ordered Ga0.25Al0.75P (space group P-43m, no. 215), B on the Ga site (B_Ga), ordered alloy / DD-RSH-CAM / distance from the B atom to its nearest neighbour, P (charge 0): 2.07 Å / displacement of the B atom from the lattice site (charge 0): 0.01 Å